Computed values

When Ba$_{5}$H$_{30}$K$_{6}$Li$_{4}$Mg$_{5}$ (P1, No. 1) is calculated with DD-RSH-CAM with spin-orbit coupling, the calculated E$_{gap}$ is 4.8 eV. We ran DFT-r2SCAN on Pt5CuGe3 (I-4m2) and found that its crystal density is 14.13 g cm⁻³, its decomposition energy (negative if stable) is 69 meV per atom, its cohesive energy E$_{c}$ is 5.20 eV atom⁻¹ and its density of states at the Fermi level is 0.31 per eV per atom. We ran HSE06 without dispersion (on r2SCAN+rVV10's structures) on CsNi3Ge3 (P-3m1) (scheme: MBD-FI, parts: layers) and found that its E$_{exf}$ (HSE06, no dispersion) is 6.4 meV Å⁻². We ran r2SCAN+D4 on the (001) facet of Se$_{4}$TaW (P2/m, No. 10) and found that its vacuum work function is 4.8 eV. When S$_{32}$V$_{17}$ (P1, No. 1) is calculated with DFT-r2SCAN, the crystal density is 3.53 g cm⁻³, the decomposition energy (negative if stable) is 24 meV per atom and the cohesive energy E$_{c}$ is 4.62 eV atom⁻¹. We ran DFT-r2SCAN on AlGa$_{2}$Ni$_{3}$ (P$\bar{6}$m2, No. 187) and found that its enthalpy of formation is -0.4 eV atom⁻¹. We ran DFT-r2SCAN on AgPN<sub>2</sub> (I-4m2) and found that its crystal density is 5.93 g cm⁻³ and its cohesive energy E$_{c}$ is 4.01 eV atom⁻¹. When the (110) surface of Au3TaSe4 (P-43m) is calculated with r2SCAN+rVV10, the γ$_{surf}$ is 0.6 J m-2. When BaNd$_{5}$Te$_{8}$ (I$\bar{4}$, No. 82) is calculated with r2SCAN+rVV10, the modulus of rigidity (G) is 23 GPa and the Young's modulus (Y) is 61 GPa. When BiRu$_{4}$Zr$_{3}$ (P4/mmm, No. 123) is calculated with r2SCAN+rVV10, the modulus of rigidity (G) is 78 GPa and the Young's modulus (Y) is 204 GPa. When Bi$_{2}$OSr$_{3}$ (Pbam, No. 55) is calculated with DFT-r2SCAN, the crystal density is 6.22 g cm⁻³, the decomposition energy (negative if stable) is 67 meV per atom, the cohesive energy E$_{c}$ is 3.73 eV atom⁻¹ and the density of states at the Fermi level is 0.06 per eV per atom. We ran r2SCAN+U on the (100) facet of CuGeO$_{3}$ (C2/m, No. 12) (another cut) and found that its γ$_{surf}$ is 0.2 J m-2.